At the r2SCAN+rVV10 level, the YIr$_2$(100)/CaSb$_2$O$_6$(10$\bar{1}$2) interface shows a shortest nearest-neighbor distance across the interface of 2.21 Å and an interface dipole (ID) of -1.07 eV.
According to r2SCAN+rVV10, the Th(110)/LaCuOSe(100) interface has a shortest nearest-neighbor distance across the interface of 2.20 Å and an interface dipole (ID) of 0.46 eV.
According to r2SCAN+rVV10, the CoS$_2$(100)/MgAs$_4$(101) interface has a shortest nearest-neighbor distance across the interface of 2.39 Å and an interface dipole (ID) of 0.02 eV.
According to r2SCAN+rVV10, the Pd$_3$S(001)/Sb$_2$TeSe$_2$(0001) interface has a shortest nearest-neighbor distance across the interface of 2.62 Å.
According to r2SCAN+rVV10, Fm-3m Co2MnSi(110) on Fm-3m K2Se(110) has a shortest nearest-neighbor distance across the interface of 2.48 Å and an interface dipole (ID) of 2.34 eV.
According to r2SCAN+rVV10, the Pd$_2$B(010)/PtO$_2$(110) interface has a shortest nearest-neighbor distance across the interface of 1.36 Å and an interface dipole (ID) of -2.53 eV.
At the r2SCAN+rVV10 level, the LaCd(100)/cubic C(100) interface shows a shortest nearest-neighbor distance across the interface of 2.39 Å.
According to r2SCAN+rVV10, Pm-3m Sc3InN(111) on P-3m1 ZrS2(0001) has a shortest nearest-neighbor distance across the interface of 2.56 Å and an interface dipole (ID) of -1.38 eV.